Calculations on the process AuO(g) + e⁻ → Au⁺(g) + O(g) + 2e⁻ with PBE0-D3(BJ)//ωB97X-D3(BJ) (remark: not checked against measurements; includes a large, rough spin-orbit shift) yield a thermochemical threshold energy at 0 K of 11.48 eV.
Calculations on O3 adsorbed on bare bixbyite In2O3(111) (coverage 0.56 per nm², reacted: split into O2 (on In) and O (on In and O), 1 O-O bond opened) with ωB97M-V//r2SCAN+rVV10 (remark: other products may be lower) yield a reactive adsorption energy from the gas (negative if exothermic) of -1.58 eV.
Calculations on a Hf atom (in C9H21HfO3; bonded to 3 O, and to 2 O of the surface) of the adsorbed product of the step O-H* + Hf(OiPr)4 → O-Hf(OiPr)3* + iPrOH on hydroxylated m-HfO2(-111) with terminal and bridging OH coverages of 2.3 and 2.3 nm⁻² (areal coverage of 0.76 per square nanometer) with r2SCAN ΔSCF on r2SCAN+rVV10 geometries (remark: not checked against measurements; the product may have lower forms; less sure for a transition metal in a compound) yield a core-level Hf 4f7/2 binding-energy shift (relative to Hf bonded to 4 O in gaseous Hf(OiPr)4) of 0.04 eV, an initial-state part of the Hf 4f7/2 shift (relative to Hf bonded to 4 O in gaseous Hf(OiPr)4) of 1.10 eV and a final-state (screening) part of the Hf 4f7/2 shift (relative to Hf bonded to 4 O in gaseous Hf(OiPr)4) of -1.06 eV.
Calculations on the gas-phase dissociative ionization e⁻ + Co(CO)(NO)(SMe2) → Co(NO)(SMe2) + CO⁺ + 2 e⁻ with B2GP-PLYP-D3(BJ)//ωB97X-D3(BJ) (remark: not checked against measurements) yield a thermochemical threshold energy at 0 K of 15.67 eV.
With RPBE ΔSCF on r2SCAN+rVV10 geometries, we obtain for an Al atom (bonded to 3 C, and to O of the surface) of intact adsorbed AlMe3 on TiN(111), with a full layer of O in the places of the next N, and H on one O in three (coverage 1.08 per nm²) (remark: not checked against measurements; an idealized termination) a core-level Al 2p3/2 binding-energy shift (relative to Al bonded to 3 C in gaseous AlMe3, after adding the adsorbate-free surface's work function) of -3.24 eV.
With ωB97M-V//ωB97X-D3(BJ), we obtain for the gas-phase dissociation HCOOMe⁻ (in loosely held pieces) → CH3OCO + H⁻ (parent molecule: methyl formate) (remark: not checked against measurements; the ion is at best metastable) a dissociation energy at 0 K of 3.25 eV.
With r2SCAN+rVV10 + transition-state theory with a kT/h prefactor, we obtain for oxygen vacancy near the a-La2O3/a-SiO2 interface (1.8 Å into the amorphous La2O3 from interface 1, total charge 0, reaction: the O vacancy + H2 → 2 H on its cations) (remark: one path at one site in one model; the products have a lower arrangement; a lower spin state wasn't relaxed; not checked against measurements) a log10 of the zero-point-corrected reverse rate per second (at 125 °C) of -18.7 and a log10 of the zero-point-corrected reverse rate per second (at 400 °C) of -5.6.
With r2SCAN on r2SCAN+rVV10 geometries, we obtain for a surface Ru atom (bonded to H, O and 9 Ru, and to B of the adsorbate; 1.0 Å below the adsorbate-free surface's top heavy atom) beside intact adsorbed BH3 on O(2×2)/Ru(0001) surface with hcp-site O at 1/4 ML coverage (areal coverage of 0.99 per square nanometer) (remark: at best metastable, as a reacted form is lower) a Bader charge of Ru (ground state) of 0.27 e and a Bader charge of Ru (with the core hole, counting its charge) of -0.05 e.
Calculations on a C atom (bonded to 2 H, N and C; one of 2 alike) of gaseous (diethylamino)silane (SiH3(NEt2)) (gas phase, single molecule) with HSE06 ΔSCF on r2SCAN+rVV10 geometries yield a core-level C 1s binding energy (from the vacuum level, calibrated to one measured line) of 291.40 eV and a core-level C 1s binding-energy shift (relative to C bonded to 4 H in gaseous CH4) of 0.56 eV.
With HSE06-D3(BJ)//r2SCAN+rVV10, we obtain for the reaction Ga(C2H5)3(g) → Ga(C2H5)2* + C2H5* (dissociative adsorption) at the two atoms of one dimer (bare As and bare As) on clean GaAs(001) with the β2(2×4) reconstruction (top-layer dimer, 2.55 nm² cell) (remark: not checked against measurements) an adsorption energy before reaction (negative if bound) of -1.10 eV and a reaction energy (from the separated reactants to the product) of -1.93 eV.
With B2GP-PLYP-D3(BJ)//ωB97X-D3(BJ), we obtain for OAc⁻ formation from gaseous Sn(OAc)2 by electron-induced ion-pair dissociation, leaving Sn(OAc)⁺ (remark: not checked against measurements) a thermochemical threshold energy at 0 K of 7.57 eV.
With RPBE//rev-vdW-DF2, we obtain for the reaction CCHCHC* + O* → CCHCC* + OH* on the Co(0001) surface an activation barrier from the separately adsorbed reactants of 1.88 eV.
With harmonic transition-state theory on r2SCAN+rVV10//rev-vdW-DF2, we obtain for WO2(C2H4)Cl* → WO2Cl* + C2H4* on W(110) (remark: the same calculation in rev-vdW-DF2 missed its lab check on barriers) a log10 of the forward rate constant in s⁻¹ (200 °C) of 3.4, a log10 of the forward rate constant in s⁻¹ (300 °C) of 5.1, a log10 of the forward rate constant in s⁻¹ (400 °C) of 6.3 and a log10 of the backward rate constant in s⁻¹ (300 °C, per site at unit coverages) of 1.6.
With DFT (PBEsol), we obtain for the band of the bend of GaH bonded to three N (mixed with the wag of H bonded to two Ga; 2 modes per cell) at the reacting site after the step H2(g) → H* + H* (at an adatom and the nearest rest atom (bare Ga and bare Ga)) on clean GaN(0001)-2×2 with Ga adatoms (slab model with a cell area of 1.0 nm²) (remark: the product may have lower forms; less sure, as it couples to atoms that were held) a harmonic wavenumber (intensity-weighted mean) of 545 cm-1.
Calculations on rock-salt MgO with 1 Sr for Mg in 16 formula units (stress-free, space group Im-3m, pseudocubic axes a ≤ b ≤ c) with r2SCAN+rVV10 (remark: not checked against measurements) yield a lattice constant a of 4.270 Å, a lattice constant b of 4.270 Å, a lattice constant c of 4.270 Å and a volume per formula unit of 19.46 Å³.
Calculations on the reaction C2H5O* + H* → EtOH at a full inhibitor layer of ethanol (bound by EtOH + OH* → C2H5O* + H2O; 3.4 per nm²) on amorphous SiO2 with 4.1 OH/nm² (1.45 nm² periodic slab model) with transition-state theory on r2SCAN+rVV10 (remark: this method missed its lab check on layers' densities and losses; a lower path may exist; one patch of a glass that a learned potential made; the adsorbed product is no minimum; the loss may only thin the layer; the products lie above the transition state; the slab has a lower form) yield a log10 of the net rate per site in s⁻¹, ignoring competing reactions (150 °C) of -8.2, a log10 of the net rate per site in s⁻¹, ignoring competing reactions (250 °C) of -3.4, a log10 of the net rate per site in s⁻¹, ignoring competing reactions (350 °C) of -0.4 and a log10 of the net rate per site in s⁻¹, ignoring competing reactions (450 °C) of 1.6.